Relaxed structures from a DFT study of Cr on Si's site at the Si core of the 90° Shockley partial in SiC (F-43m)

They can include metastable forms and reference structures, such as a clean host or a free molecule. Learned potentials proposed many of the starting structures, and made any amorphous part.

The defect in the dipole's cell (C288CrSi287, charge +3, net moment 3 μB), relaxed in r2SCAN:
576
Lattice="15.0888 -15.1411 0.0158 16.9147 15.1411 -0.0209 0 0 12.3218" pbc="T T T"
C 8.442 -7.888 0.015
C 13.823 -7.883 0.007
Si 15.606 -7.253 0.006
Si 20.907 -7.243 0.007
C 15.642 -5.362 0.007
C 20.927 -5.376 0.009
Si 22.701 -4.779 0.024
Si 6.618 -4.704 0.008
Si 12.088 -4.726 0.004
Si 17.431 -4.732 0.005
C 22.754 -2.897 0.024
C 27.852 -2.915 0.004
C 12.177 -2.822 0.003
C 17.533 -2.843 0.002
Si 14.024 -2.206 0.003
C 14.252 -0.314 0.004
Si 10.98 0.494 0.033
C 16.26 2.212 -0.001
C 27.272 2.156 0.001
C 11.001 2.303 0.001
Si 18.074 2.844 -0.005
Si 12.805 2.894 0.007
Si 7.596 2.962 0.009
C 18.147 4.734 0
C 23.547 4.678 0.026
C 12.843 4.752 0.008
Si 25.35 5.321 0.002
Si 9.345 5.402 0.006
Si 14.622 5.375 0.004
Si 19.949 5.353 0.003
C 9.341 7.247 0.004
C 14.631 7.251 0.006
C 19.969 7.256 -0.001
Si 11.106 7.86 0.024
Si 16.401 7.887 -0.002
Si 21.76 7.882 0.003
C 11.084 9.718 0.048
C 16.37 9.776 -0.008
C 21.746 9.797 -0.009
Si 12.831 10.359 0.004
Si 18.135 10.408 -0.012
Si 23.543 2.752 0.063
Si 24.525 -2.32 0.169
C 25.06 -0.498 0.604
C 26.595 -0.493 1.311
C 13.061 -12.936 1.538
Si 14.816 -12.292 1.541
C 14.742 -10.405 1.544
C 20.034 -10.355 1.534
Si 11.13 -9.811 1.549
Si 16.504 -9.765 1.545
C 11.13 -7.891 1.548
C 16.492 -7.882 1.545
C 21.776 -7.87 1.546
Si 12.928 -7.258 1.548
Si 18.26 -7.244 1.545
C 12.962 -5.352 1.549
C 18.291 -5.366 1.544
C 7.552 -5.308 1.546
Si 9.367 -4.691 1.526
Si 14.77 -4.732 1.547
Si 20.067 -4.747 1.548
C 20.147 -2.866 1.54
C 3.848 -2.809 1.545
C 9.409 -2.753 1.493
C 14.868 -2.837 1.547
Si 11.299 -2.181 1.529
Si 16.691 -2.206 1.54
C 22.168 -0.38 1.488
C 5.383 -0.255 1.544
C 11.593 -0.288 1.546
C 16.916 -0.319 1.525
Si 13.452 0.346 1.544
Si 18.753 0.312 1.497
Si 30.183 0.313 1.498
Si 3.487 0.363 1.531
C 3.27 2.237 1.522
C 13.614 2.222 1.543
C 18.95 2.199 1.527
C 8.413 2.352 1.546
Si 26.269 2.722 1.548
Si 20.791 2.802 1.532
Si 4.977 2.932 1.524
Si 15.415 2.854 1.541
C 15.484 4.736 1.542
C 20.842 4.708 1.54
C 26.244 4.662 1.536
C 10.211 4.774 1.547
Si 6.696 5.424 1.527
Si 17.271 5.369 1.54
C 22.666 7.248 1.546
C 17.29 7.26 1.539
Si 13.748 7.874 1.548
Si 19.072 7.889 1.537
C 13.718 9.75 1.547
C 19.05 9.79 1.531
Si 15.467 10.396 1.533
Si 20.829 10.423 1.53
C 15.383 12.283 1.517
Si 17.121 12.929 1.513
C 16.916 14.823 1.497
Si 23.548 -7.281 1.556
Si 7.544 -7.248 1.557
C 23.544 -5.439 1.561
Si 25.294 -4.832 1.626
Si 21.924 -2.269 1.553
Si 26.969 -2.327 1.552
Si 5.633 -2.163 1.552
Si 10.159 2.916 1.567
Si 22.652 5.32 1.565
Si 11.979 5.38 1.554
C 11.986 7.24 1.559
C 25.266 -2.991 1.715
Cr 8.077 0.392 1.738
C 24.383 2.105 1.654
Si 23.919 0.232 1.867
C 29.291 -0.336 3
Si 21.336 0.269 3.017
Si 27.405 0.264 2.956
Si 14.472 12.917 3.049
C 15.722 -12.925 3.079
Si 17.46 -12.274 3.084
C 12.053 -10.424 3.085
C 17.397 -10.397 3.084
Si 13.832 -9.782 3.084
Si 19.144 -9.744 3.085
C 8.442 -7.892 3.094
C 13.823 -7.887 3.085
C 19.132 -7.88 3.086
Si 15.606 -7.254 3.085
Si 20.893 -7.258 3.087
Si 10.236 -7.247 3.088
C 15.643 -5.364 3.085
C 20.903 -5.408 3.088
C 10.256 -5.316 3.083
Si 22.67 -4.838 3.094
Si 6.653 -4.666 3.092
Si 12.077 -4.712 3.089
Si 17.43 -4.733 3.084
C 22.676 -3.015 3.089
C 27.855 -2.901 3.098
C 12.148 -2.801 3.093
C 17.528 -2.846 3.081
C 6.654 -2.683 3.089
Si 2.878 -2.202 3.075
Si 8.598 -2.163 3.09
Si 14.01 -2.199 3.088
Si 19.323 -2.221 3.078
C 2.654 -0.304 3.055
C 14.238 -0.31 3.092
C 19.535 -0.334 3.055
Si 0.832 0.328 3.052
Si 16.081 0.327 3.074
Si 10.837 0.373 3.118
C 11.004 2.242 3.087
C 16.266 2.211 3.075
C 21.652 2.156 3.094
C 27.248 2.162 3.059
C 5.817 2.371 3.08
Si 18.079 2.841 3.071
Si 29.034 2.817 3.054
Si 12.782 2.866 3.091
Si 7.566 2.994 3.062
C 12.84 4.738 3.09
C 18.151 4.734 3.076
C 23.543 4.677 3.126
C 7.57 4.833 3.075
Si 25.351 5.317 3.084
Si 9.34 5.412 3.083
Si 14.617 5.368 3.085
Si 19.953 5.353 3.08
C 14.629 7.246 3.085
C 9.339 7.258 3.086
C 19.975 7.262 3.077
Si 11.109 7.855 3.104
Si 16.398 7.884 3.079
Si 21.77 7.892 3.082
C 11.094 9.703 3.129
C 16.366 9.772 3.073
C 21.766 9.823 3.072
Si 12.831 10.362 3.093
Si 18.129 10.405 3.068
C 18.04 12.298 3.055
C 9.14 -0.345 3.175
Si 5.996 0.537 3.151
Si 23.531 2.752 3.183
Si 24.358 -2.344 3.267
C 23.842 -0.512 3.731
C 22.301 -0.5 4.403
Si 8.212 0.532 4.42
C 26.739 -0.38 4.542
C 13.043 -12.939 4.615
Si 14.806 -12.297 4.618
C 14.736 -10.409 4.624
C 20.027 -10.35 4.637
Si 11.149 -9.789 4.628
Si 16.499 -9.767 4.624
C 11.14 -7.879 4.626
C 16.488 -7.884 4.626
C 21.774 -7.861 4.632
Si 7.542 -7.252 4.635
Si 12.934 -7.252 4.625
Si 23.547 -7.269 4.641
Si 18.257 -7.248 4.626
C 12.968 -5.351 4.623
C 18.286 -5.372 4.626
C 23.546 -5.421 4.646
C 7.55 -5.315 4.632
Si 20.06 -4.759 4.626
Si 9.367 -4.697 4.642
Si 14.772 -4.73 4.624
C 20.133 -2.889 4.622
C 3.82 -2.829 4.612
C 14.872 -2.837 4.622
Si 21.906 -2.325 4.611
Si 26.964 -2.27 4.628
Si 5.587 -2.165 4.612
Si 16.691 -2.204 4.62
C 5.219 -0.276 4.623
C 16.909 -0.317 4.614
Si 3.433 0.35 4.608
Si 18.729 0.317 4.599
Si 30.156 0.31 4.559
C 3.255 2.235 4.613
C 13.629 2.222 4.626
C 18.936 2.205 4.615
C 8.43 2.345 4.599
Si 20.77 2.816 4.619
Si 26.34 2.802 4.633
Si 4.963 2.935 4.624
Si 10.196 2.929 4.619
Si 15.419 2.851 4.619
C 15.488 4.736 4.622
C 20.834 4.717 4.625
C 26.28 4.706 4.618
C 10.211 4.781 4.619
Si 22.644 5.331 4.646
Si 6.689 5.433 4.613
Si 11.985 5.383 4.632
Si 17.273 5.366 4.619
C 11.987 7.242 4.641
C 17.289 7.256 4.618
C 22.662 7.251 4.627
Si 13.75 7.873 4.627
Si 19.07 7.882 4.617
C 13.72 9.745 4.626
C 19.042 9.781 4.609
Si 15.466 10.397 4.612
Si 20.818 10.412 4.608
C 15.378 12.287 4.595
Si 17.116 12.929 4.591
C 16.903 14.824 4.564
Si 25.304 -4.819 4.684
C 25.281 -2.97 4.738
C 9.406 -2.771 4.668
Si 11.297 -2.159 4.66
C 11.59 -0.269 4.696
Si 13.43 0.343 4.654
C 24.558 2.14 4.738
Si 24.99 0.259 4.95
C 7.771 -0.288 6.032
Si 21.509 0.26 6.045
Si 8.316 -2.16 6.123
C 19.621 -0.336 6.1
C 29.373 -0.339 6.118
Si 0.808 0.326 6.141
Si 27.571 0.263 6.076
Si 6.026 0.379 6.147
C 21.684 2.157 6.136
C 5.87 2.265 6.141
Si 29.045 2.827 6.149
Si 7.576 2.974 6.128
C 7.572 4.812 6.144
Si 18.129 10.404 6.148
C 18.038 12.298 6.136
Si 14.477 12.908 6.137
C 15.712 -12.926 6.162
Si 17.448 -12.273 6.16
C 12.056 -10.418 6.168
C 17.394 -10.393 6.167
Si 13.834 -9.779 6.167
Si 19.14 -9.73 6.166
C 8.443 -7.891 6.175
C 13.823 -7.884 6.166
C 19.137 -7.864 6.17
Si 10.241 -7.256 6.17
Si 15.606 -7.252 6.166
Si 20.904 -7.239 6.171
C 15.643 -5.361 6.166
C 20.926 -5.373 6.172
C 10.273 -5.339 6.166
Si 22.701 -4.778 6.185
Si 6.6 -4.719 6.166
Si 12.09 -4.725 6.167
Si 17.431 -4.73 6.165
C 22.754 -2.896 6.185
C 27.852 -2.914 6.165
C 6.526 -2.815 6.158
C 12.186 -2.825 6.169
C 17.532 -2.842 6.16
Si 2.877 -2.21 6.156
Si 14.029 -2.201 6.167
Si 19.334 -2.218 6.153
C 2.633 -0.313 6.15
C 14.274 -0.314 6.171
Si 16.083 0.326 6.156
C 16.267 2.212 6.161
C 27.272 2.156 6.162
C 11.066 2.349 6.164
Si 18.075 2.843 6.155
Si 23.542 2.751 6.223
Si 12.825 2.907 6.163
C 18.148 4.733 6.161
C 23.547 4.677 6.187
C 12.863 4.768 6.17
Si 25.35 5.319 6.162
Si 9.342 5.41 6.154
Si 14.63 5.383 6.164
Si 19.947 5.35 6.163
C 19.965 7.25 6.16
C 9.339 7.254 6.162
C 14.636 7.257 6.167
Si 11.106 7.864 6.182
Si 16.402 7.888 6.159
Si 21.754 7.875 6.164
C 11.084 9.721 6.209
C 16.367 9.776 6.153
C 21.732 9.782 6.152
Si 12.832 10.36 6.165
Si 24.526 -2.32 6.33
Si 10.899 0.507 6.281
C 25.061 -0.498 6.765
Si 8.777 0.544 7.333
C 26.596 -0.492 7.473
C 9.396 -2.721 7.641
C 22.167 -0.38 7.648
C 8.451 2.345 7.637
C 13.058 -12.936 7.702
Si 14.812 -12.293 7.704
C 14.74 -10.406 7.706
C 20.033 -10.366 7.7
Si 11.131 -9.813 7.711
Si 16.5 -9.764 7.706
C 11.132 -7.895 7.709
C 16.49 -7.881 7.707
C 21.775 -7.875 7.71
Si 12.93 -7.261 7.708
Si 23.546 -7.28 7.715
Si 7.545 -7.25 7.716
Si 18.258 -7.242 7.708
C 12.967 -5.357 7.709
C 18.29 -5.364 7.707
C 23.543 -5.439 7.722
C 7.551 -5.31 7.703
Si 9.365 -4.677 7.68
Si 14.773 -4.733 7.708
Si 20.066 -4.745 7.71
C 20.146 -2.864 7.702
C 3.824 -2.827 7.705
C 14.876 -2.838 7.709
Si 21.924 -2.269 7.714
Si 26.969 -2.327 7.713
Si 5.599 -2.193 7.706
Si 11.325 -2.169 7.692
Si 16.696 -2.204 7.701
C 5.295 -0.293 7.703
C 11.702 -0.3 7.749
C 16.927 -0.317 7.686
Si 13.483 0.336 7.72
Si 18.758 0.313 7.659
Si 30.18 0.313 7.664
Si 3.424 0.354 7.684
C 3.263 2.233 7.685
C 13.633 2.221 7.707
C 18.952 2.2 7.689
Si 26.269 2.721 7.709
Si 20.792 2.802 7.693
Si 4.976 2.92 7.652
Si 15.423 2.854 7.702
Si 10.202 2.977 7.681
C 15.489 4.737 7.704
C 20.842 4.707 7.702
C 26.244 4.661 7.697
C 10.218 4.811 7.705
Si 22.652 5.319 7.726
Si 6.694 5.419 7.682
Si 11.992 5.396 7.706
Si 17.273 5.368 7.701
C 22.666 7.246 7.707
C 11.989 7.251 7.719
C 17.289 7.258 7.7
Si 13.751 7.88 7.707
Si 19.069 7.884 7.698
C 13.718 9.754 7.708
C 19.041 9.782 7.692
Si 15.467 10.397 7.694
Si 20.817 10.41 7.689
C 15.381 12.283 7.68
Si 17.117 12.928 7.676
C 16.91 14.822 7.666
Si 25.294 -4.831 7.787
C 24.383 2.105 7.815
C 25.266 -2.991 7.876
Si 23.919 0.232 8.027
C 8.895 -0.238 9.088
Si 27.404 0.264 9.119
C 15.723 -12.924 9.243
Si 17.459 -12.271 9.243
C 12.052 -10.425 9.248
C 17.397 -10.397 9.246
Si 13.832 -9.783 9.246
Si 19.144 -9.747 9.243
C 13.823 -7.888 9.247
C 19.132 -7.883 9.247
Si 15.605 -7.254 9.247
Si 20.894 -7.263 9.249
Si 10.237 -7.246 9.245
C 15.644 -5.365 9.247
C 20.903 -5.411 9.25
C 10.259 -5.312 9.234
Si 6.65 -4.674 9.244
Si 12.084 -4.72 9.246
Si 17.43 -4.732 9.246
C 17.53 -2.845 9.243
C 6.643 -2.701 9.234
Si 2.879 -2.209 9.24
Si 14.025 -2.202 9.249
Si 19.324 -2.22 9.24
Si 8.548 -2.133 9.204
C 2.653 -0.307 9.236
C 19.538 -0.333 9.218
C 29.289 -0.336 9.164
Si 0.823 0.328 9.225
Si 16.104 0.326 9.242
Si 21.338 0.27 9.179
Si 10.857 0.393 9.226
Si 5.817 0.513 9.212
C 16.272 2.212 9.241
C 27.247 2.161 9.222
C 5.854 2.313 9.215
C 10.997 2.259 9.227
Si 18.083 2.842 9.234
Si 29.033 2.816 9.217
Si 12.792 2.872 9.235
Si 7.6 2.955 9.176
C 12.84 4.742 9.247
C 18.153 4.735 9.239
C 7.576 4.795 9.22
Si 25.351 5.317 9.245
Si 9.341 5.416 9.238
Si 14.62 5.371 9.243
Si 19.954 5.353 9.242
C 14.629 7.248 9.246
C 9.336 7.258 9.248
C 19.975 7.261 9.238
Si 16.398 7.884 9.24
Si 21.769 7.89 9.242
C 16.366 9.773 9.235
C 21.763 9.819 9.23
Si 18.129 10.403 9.23
C 18.04 12.298 9.219
Si 14.471 12.917 9.212
C 8.442 -7.891 9.255
Si 22.67 -4.839 9.256
C 22.675 -3.016 9.25
C 27.854 -2.901 9.26
C 12.164 -2.814 9.251
C 14.281 -0.313 9.262
C 21.653 2.156 9.256
Si 23.531 2.753 9.345
C 23.544 4.677 9.287
Si 11.109 7.856 9.264
C 11.093 9.703 9.291
Si 12.83 10.362 9.254
Si 24.357 -2.345 9.428
C 23.842 -0.512 9.891
C 22.302 -0.5 10.565
C 26.738 -0.381 10.704
Si 30.155 0.31 10.724
Si 8.467 0.56 10.654
C 8.427 2.35 10.745
C 16.904 14.824 10.733
C 13.045 -12.939 10.778
Si 14.808 -12.296 10.781
C 14.737 -10.409 10.787
C 20.038 -10.362 10.785
Si 11.148 -9.788 10.788
Si 16.5 -9.767 10.786
C 11.14 -7.877 10.785
C 16.488 -7.885 10.787
C 21.779 -7.875 10.789
Si 12.934 -7.254 10.786
Si 23.548 -7.273 10.805
Si 7.544 -7.249 10.796
Si 18.257 -7.248 10.786
C 12.969 -5.354 10.785
C 18.286 -5.373 10.787
C 23.545 -5.424 10.809
C 7.553 -5.309 10.789
Si 20.06 -4.76 10.787
Si 25.303 -4.821 10.846
Si 9.368 -4.689 10.783
Si 14.774 -4.733 10.787
C 20.133 -2.889 10.783
C 3.844 -2.816 10.776
C 14.876 -2.84 10.787
C 9.409 -2.748 10.778
Si 21.906 -2.325 10.773
Si 26.963 -2.271 10.79
Si 5.627 -2.186 10.77
Si 11.295 -2.193 10.797
Si 16.695 -2.205 10.784
C 5.358 -0.278 10.773
C 11.546 -0.288 10.804
C 16.92 -0.318 10.784
Si 18.735 0.317 10.765
Si 3.446 0.365 10.773
Si 13.461 0.351 10.789
C 3.276 2.239 10.767
C 13.613 2.225 10.785
C 18.939 2.205 10.778
Si 20.772 2.818 10.781
Si 26.34 2.802 10.795
Si 4.988 2.929 10.784
Si 10.197 2.947 10.762
Si 15.419 2.855 10.78
C 15.484 4.736 10.783
C 20.835 4.719 10.786
C 26.28 4.707 10.78
C 10.21 4.784 10.779
Si 22.645 5.333 10.808
Si 6.702 5.415 10.769
Si 11.985 5.385 10.788
Si 17.273 5.367 10.78
C 11.986 7.241 10.801
C 17.29 7.258 10.779
C 22.664 7.255 10.788
Si 13.75 7.872 10.787
Si 19.073 7.885 10.778
C 13.72 9.744 10.787
C 19.048 9.786 10.77
Si 15.467 10.397 10.774
Si 20.827 10.416 10.769
C 15.38 12.287 10.758
Si 17.118 12.93 10.755
C 25.281 -2.972 10.9
C 24.558 2.14 10.9
Si 24.989 0.259 11.112
C 8.105 -0.284 12.167
Si 21.51 0.26 12.208
Si 27.57 0.263 12.237
C 15.723 -12.924 12.319
Si 17.46 -12.271 12.325
C 12.056 -10.417 12.329
C 17.4 -10.393 12.324
Si 13.834 -9.778 12.329
Si 19.147 -9.733 12.325
C 19.139 -7.867 12.325
Si 10.24 -7.253 12.327
C 10.268 -5.332 12.319
C 6.572 -2.782 12.322
Si 2.897 -2.205 12.32
Si 8.393 -2.171 12.286
Si 19.335 -2.218 12.315
C 2.677 -0.307 12.313
C 19.624 -0.337 12.264
C 29.37 -0.34 12.279
Si 0.824 0.329 12.301
Si 16.081 0.326 12.316
Si 6.116 0.438 12.303
C 21.685 2.157 12.297
C 5.88 2.287 12.303
Si 29.045 2.828 12.31
C 7.58 4.804 12.308
C 18.052 12.304 12.298
Si 14.476 12.908 12.299
